First-principles data

* O-covered Mo(110) (0.50 ML, threefold sites, 2×1), surface Mo atom (bonded to O and 10 Mo, and to N of the adsorbate; 1.1 Å below the adsorbate-free surface's top heavy atom; one of 2 alike) beside reacted HfCp(NMe2)3 (split into C9H17HfN2 (on Mo and O) and C2H6N (on Mo)), adsorbed at an areal density of 0.89/nm²: RPBE ΔSCF on r2SCAN+rVV10 geometries (remark: its lab check passed, but had no case like this; other products may be lower) Mo 3d5/2 BE (vs. E_F, one-point calibration to experiment) 228.14 eV, Mo 3d5/2 binding energy shift relative to the substrate peak 0.25 eV
* gaseous molybdenum hexafluoride (MoF6), Mo atom (bonded to 6 F), isolated molecule: PBEsol ΔSCF on r2SCAN+rVV10 geometries (remark: its lab check passed, but lacked some of these elements; its calibration, in a metal, may not carry over; functionals disagree widely; less sure for a transition metal in a compound) Mo 3d5/2 BE (vs. E_vac, one-point calibration to experiment) 242.91 eV
* amorphous Al2O3 between Mo(110) electrodes with 6.2 more O per nm², Mo atom (bonded to 1 O at 2.01 Å and 10 Mo at 2.62 to 3.25 Å; in the electrode's outer plane) in a stack: r2SCAN ΔSCF (remark: atoms' shifts narrowly missed their lab check; one small model of the interface; the stack has a lower, rebuilt form) Mo 3d5/2 BE (vs. E_F, calibrated to one measured line) 228.18 eV, Mo 3d core-level shift relative to the mean binding energy inside the electrode 0.11 eV
* bare TiN(100), Mo atom (bonded to 6 C) of intact adsorbed Mo(CO)6, coverage 0.86 per nm²: RPBE ΔSCF on r2SCAN+rVV10 geometries (remark: its lab check passed, but had no case like this; its calibration, in a metal, may not carry over; less sure for a transition metal in a compound) Mo 3d5/2 BE (vs. E_F, one-point calibration to experiment) 228.69 eV
* adsorbate-free Al (111) facet, Mo atom (in ClMoO2; bonded to 2 O and Cl, and to Al of the surface) of the adsorbed product of the step MoO2Cl2 → MoO2Cl* + Cl*, adsorbed at an areal density of 0.91/nm²: PBEsol ΔSCF on r2SCAN+rVV10 geometries (remark: its lab check passed, but had no case like this; not fully relaxed in its magnetic state; its calibration, in a metal, may not carry over; the product may have lower forms; less sure for a transition metal in a compound) Mo 3d5/2 BE (vs. E_F, one-point calibration to experiment) 228.73 eV
* OH-terminated anatase TiO₂(001) (4.7 terminal OH nm⁻²), Mo atom (in F5Mo; bonded to 5 F, and to O of the surface) of reacted MoF6 (split into F5MoO (with O from the slab, on Ti) and F (on Ti)), adsorbed at an areal density of 0.78/nm²: PBEsol ΔSCF on r2SCAN+rVV10 geometries (remark: its lab check passed, but had no case like this; the real surface's full reconstruction is left out; its calibration, in a metal, may not carry over; other products may be lower; less sure, as electrons probably drifted into a level that the hole pulls down; functionals disagree widely; less sure for a transition metal in a compound) Mo 3d5/2 core ionization energy (relative to the vacuum level of the surface with no adsorbate, calibrated using one experimental peak) 239.28 eV
* bare CoSi2(111), ending in a Si-Co-Si trilayer, Mo atom (in Cl3Mo; bonded to 3 Cl, and to 4 Si and 3 Co of the surface) of reacted MoCl5 (split into Cl3Mo (on Co and Si), Cl (on Co and Si) and Cl (on Si)), coverage 0.91 per nm²: RPBE ΔSCF on r2SCAN+rVV10 geometries (remark: its lab check passed, but had no case like this; its calibration, in a metal, may not carry over; other products may be lower; less sure for a transition metal in a compound) Mo 3d5/2 BE (vs. E_F, one-point calibration to experiment) 227.50 eV